DFT results

| compound | symmetry | theory | density of states N(E) averaged over approximately E_F ± 0.4 eV [states/eV per atom] |
|---|---|---|---|
| C2 Ge3 Si5 | Cm, monoclinic | GFN1-xTB (tight binding) | 0.093 |